Simulation summary

## ZrTi2Ru (P4/mmm, No. 123)
r2SCAN meta-GGA results
mean atoms-in-molecules (AIM) basin volume for Zr: 21.2 Å³
mean atoms-in-molecules (AIM) basin volume for Ti: 12.6 Å³
mean atoms-in-molecules (AIM) basin volume for Ru: 22.1 Å³

## HgH2P4O12 (P21/c, No. 14)
r2SCAN meta-GGA results
H–O nearest-neighbor distance: 1.03 Å
P–O nearest-neighbor distance: 1.47 Å
Hg–O nearest-neighbor distance: 2.27 Å

## Ni2ZnP2 (C2/m)
HSE06 hybrid DFT results
calculated band gap E_g: 0.00 eV

## Ba2AgZn4In3 (P-4m2, No. 115)
r2SCAN meta-GGA results
optical absorption per unit volume of a small spherical particle in water between 400 and 700 nm: 20 μm²/μm³
optical absorption per unit volume of a small spherical particle in water between 700 and 1350 nm: 5.5 μm²/μm³

## RbVBr3 (P63cm, No. 185)
r2SCAN+U+rVV10 results
hole effective mass in the ab plane: 16 m_e
hole effective mass along c: 4.6 m_e

## C2H6F3NOSi (P21/c, No. 14)
r2SCAN+rVV10 results
enthalpy of formation: -1.13 eV/atom

## CaY2Mg6 (P6/mmm)
r2SCAN meta-GGA results
spectral width of the indefinite-permittivity range: 0.00 eV
mean imaginary dielectric constant ε₂ due to interband transitions at wavelengths of 800 to 2500 nm: 37

## BiGa2IrO8 (Cmmm)
r2SCAN meta-GGA results
enthalpy of formation: -1.36 eV/atom

## TiTaNb2Mo (P21/m)
r2SCAN meta-GGA results
unscreened plasma energy of the conduction electrons: 4.54 eV
minimum unscreened plasma energy over polarizations: 4.25 eV
lowest plasmon frequency: 10.55 eV
plasmonic figure of merit −ε′/ε″ at 633 nm: 0.17
solar absorptance of an opaque sample: 34 %
visible light transmittance of a 10 nm film: 22 %

## NbCo4Ni (F-43m, No. 216)
r2SCAN meta-GGA results
volume scaling exponent of the magnetic moment: 1.21
bulk modulus of elasticity: 201 GPa

## Ba2Ag3Ga5 (Ibam, No. 72)
r2SCAN meta-GGA results
enthalpy of formation: -0.36 eV/atom

## FeIr3 (P4/mmm, No. 123)
r2SCAN meta-GGA results
D(E_F): 0.73 per eV per atom

## ZrTiSe4 (P2/m, No. 10)
r2SCAN+rVV10 results
elastic constant C44: 12.5 GPa
elastic constant C55: 12.5 GPa
elastic constant C66: 47.2 GPa
elastic constant C15: 3.6 GPa
elastic constant C25: -3.5 GPa
elastic constant C35: 0.1 GPa

## Sc3CuSn3 (C2/m, No. 12)
r2SCAN meta-GGA results
calculated E_g (with SOC): 0.00 eV

## Sc5Ga6Al (Immm, No. 71)
r2SCAN meta-GGA results
EFG tensor eigenvalue V_zz for Al: -2.70 ×10²¹ V/m²
asymmetry parameter of the electric field gradient at Al: 0.74
Al quadrupolar coupling constant C_Q (absolute value): 9.58 MHz
max. NQR freq. (Al): 2.65 MHz

## Ca3Pt3Zn (Cmcm, No. 63)
r2SCAN meta-GGA results
enthalpy of formation: -0.95 eV/atom